First-principles data

crystal  space group  functional  result
chromium(II) sulfide (CrS)  R-3  hybrid DFT (HSE06)  theoretical energy gap 1.62 eV
Pr3Mg3Cu2Ag intermetallic  P-62m  DFT (PBE)  E_form -0.20 eV/atom
nickel manganese oxide (NiMn3O5)  Cmcm  r2SCAN+U  atomic volume 10.1 Å^3/atom
thallium silver chromium fluoride (Tl2AgCrF6)  Fm-3m  DFT (PBE)  calculated density 6.71 g/cm³; formation energy ΔEcp relative to the most competing phases 16 meV atom⁻¹; cohesive energy Ec 3.78 eV/atom
lanthanum osmium rhodium boride (La2Os2Rh3B4)  Fmmm  DFT (r2SCAN)  net spin moment 0.00 μB/atom
Ta2Ir2InSb  I-42d  DFT (PBE)  calculated density 13.50 g/cm³; cohesive energy Ec 6.41 eV/atom
CuAuI2  Ibam  r2SCAN+rVV10  atomic volume 30.4 Å^3/atom
vanadium dioxide (VO2)  Fd-3m  r2SCAN+U  largest local moment 0.81 μ_B; magnetic polarization J 0.17 T; absolute DOS spin polarization at EF 100 %; FM stabilisation energy against the most favourable competing order 50 meV per magnetic atom